Computed values

r2SCAN+rVV10 predicts that the band of the bend of NH bonded to three Al (the 3rd highest in wavenumber of 4 such; one mode per cell) at the reacting site after the step N-H* + HfCl4 → N-HfCl3* + HCl on AlN(10-10) with 1 ML NH₂ atop surface Al and 1 ML H atop surface N (one per site) (cell area 0.9 nm²) (remark: noisy force constants; the product may have lower forms) has a harmonic frequency of 962 1/cm.
DFT-r2SCAN gives a free-standing 1.12 nm thick (101) film of Mo2N [I41/amd] (18 atomic layers, both faces Mo-terminated and cut 0.94 Å above the next Mo/N layer, 300 K, current along [010]) (remark: not checked against measurements) a Sharvin conductance per width GSh/W at a Fermi-level offset of -0.2 eV of 6.00 G₀/nm, a Sharvin conductance per width GSh/W at a Fermi-level offset of -0.1 eV of 5.84 G₀/nm, a Sharvin conductance per width GSh/W at a Fermi-level offset of +0.1 eV of 6.57 G₀/nm and a Sharvin conductance per width GSh/W at a Fermi-level offset of +0.2 eV of 6.35 G₀/nm.
rev-vdW-DF2 gives the loss of one H atom from adsorbed CH₃CH₂I to the Ru(0001) surface, leaving CH₃CHI* and H*, at a fluorine precoverage of 11.8 atoms per nm² (surface cell area 1.02 nm²) (remark: not checked against measurements) a ΔEr (each adsorbed species calculated separately) of 1.47 eV.
LAK on r2SCAN geometries gives a Ga atom (neighbours O at 1.83, 1.89 and 1.90 Å; H at 1.58 Å; nearest metal Zn at 3.04 Å; 1.58 Å from the defect) at an O vacancy holding one H (charge 0; as H on metal; the missing O was bonded to 2 Ga and 1 Zn; nearest metals Ga at 1.7 Å, Ga at 1.9 Å, Zn at 2.6 Å, Ga at 3.0 Å and Ga at 3.2 Å) in amorphous In-Ga-Zn oxide (In:Ga:Zn = 1:2:1) (remark: a learned potential made the glass; it may ionize in a larger cell; this form is never the stable one in HSE06) a s contribution to the local spin moment in the PAW sphere of 0.031 electrons, a p-projected spin density integrated over the atomic PAW sphere of 0.029 electrons and a d-orbital spin population in the atom's PAW sphere of 0.003 electrons.
r2SCAN+rVV10 gives the reaction Al-O-H* + SiMe3(NMe2) → Al-O-SiMe3* + HNMe2 (next cycle's ligand exchange; following O-H* + AlMe3 → O-AlMe2* + CH4 and then O-AlMe2* + H2O → O-AlMe(OH)* + CH4 and then O-AlMe(OH)* + H2O → O-Al(OH)2* + CH4; the grafted Al is bonded to one O and one OH of the surface) on α-cristobalite SiO2(101) with 4.9 single silanols per nm² (1.63 nm² cell) (remark: the saddle covers only a later part of the step; the starting surface has a lower form; so low a frequency is only rough) a lower bound on the imaginary barrier frequency ω‡ of 95 1/cm.
r2SCAN+rVV10 gives Cl-substituted α-MoO₃(010) (initially bare, 3.1 O replaced per nm², 2 Cl per replaced O) (1.29 nm² surface cell) (remark: a rebuilt layer, which a real surface needn't reach; the slab may be too thin) a N_broken (back bonds, per cell) of 5.
a mean-field microkinetic model on optB88-vdW//rev-vdW-DF2 (worse than guessing on published processes) gives thermal ALD of TiSi2 on Si/Ti-terminated C54-TiSi2(131) (axes a < b < c) from Ti(CH3)2Cp2, then SiH3Cl (doses: 10 Pa for 2 s then 100 Pa for 10 s, with 5 s purges) (remark: this model missed its lab check; the model has no sink for the precursor's carbon, so any that stays limits growth; saturation is unsure, as dense layers rebuild the surface; no growth of TiSi2, with solid SiC favoured; that may be false, as this functional puts deposition too far uphill) a net Si growth per cycle at 100 °C of 0.00 atoms/nm², a net Ti growth per cycle at 100 °C of 0.00 atoms/nm², a net Si growth per cycle at 200 °C of 0.00 atoms/nm², a net Ti growth per cycle at 200 °C of 0.00 atoms/nm², a net Si growth per cycle at 300 °C of 0.00 atoms/nm² and a net Ti growth per cycle at 300 °C of 0.00 atoms/nm².
PBEsol with a finer k-mesh on r2SCAN+rVV10 geometries gives a short-circuited TiN(111)/Hf₀.₅Zr₀.₅O₂(001)/TiN(111) capacitor with a polar Pca2_1 film and Ti-terminated electrodes (8 cation planes thick, ordered alloy, rock-salt TiN strained to fit the film, abrupt single-domain model, polarization counted from cubic fluorite, with Ta in place of the metal of the electrode's first plane at its top interface, at the top electrode) (remark: the same calculation in r2SCAN+rVV10 missed its lab check; includes any change in the interface's bonding) an electron barrier change ΔΦn upon polarization switching (away from the electrode minus toward it) of -0.30 eV.
r2SCAN molecular dynamics predicts that one impact of a neutral 50 eV Ar atom on unpassivated a-Al₂O₃ (perpendicular incidence, aimed at a spot 0.1 Å from the uppermost Al, trajectory missing an Al 0.5 Å below the top by 0.10 Å and an O at the top by 1.69 Å, substrate temperature 0 K, depths below the highest host atom, negative above it) (remark: one trajectory, not a mean; a learned potential made the glass) has a r(projectile–nearest atom) at t = 39.1 fs of 2.50 Å, a r(projectile–nearest atom) at t = 65.2 fs of 3.03 Å, a r(projectile–nearest atom) at t = 89.1 fs of 3.00 Å, a r(projectile–nearest atom) at t = 113.2 fs of 3.27 Å and a r(projectile–nearest atom) at t = 136.3 fs of 3.58 Å.
r2SCAN+rVV10//rev-vdW-DF2 gives the reaction Mo((CH3)3CN)2(N(CH3)2)* → Mo((CH3)3CN)(N(CH3)2)* + (CH3)3CN* on Si-terminated Mo5Si3(110) (remark: this method puts whole depositions too far uphill; a ligand is bound by another atom than usual) a ΔEr (each adsorbed species calculated separately) of -1.74 eV.
LAK on r2SCAN geometries predicts that an O atom (bonded to 1 In, 1 Ga and 2 Zn at 1.85 to 2.23 Å) in amorphous In-Ga-Zn-O (In:Ga:Zn = 1:1:2) (quenched, defect-free, sample ID 7) (remark: such values missed their lab check; a learned potential made the glass) has a ¹⁷O quadrupolar coupling constant C_Q of -3.00 MHz.
r2SCAN+rVV10 gives a shorted metal-ferroelectric-metal structure of Pca2_1 Hf₀.₅Zr₀.₅O₂(111) with Ru(0001) as top and bottom electrodes (6 cation planes thick, ordered alloy, hcp Ru strained to fit the film, abrupt single-domain model, polarization counted from cubic fluorite, polarized from bottom to top, with one added O atom just under cation plane 3 from the bottom (by its place in the cubic fluorite), one per 45 Å², neutral cell) (remark: not checked against measurements; the defect may be spread over several sites; includes a change in the film far from the defect; includes a slide or shear of the stack; includes the electrode's rearranging) an E_f of the added O vs. O₂ at 0 K (uncorrected) of -1.86 eV.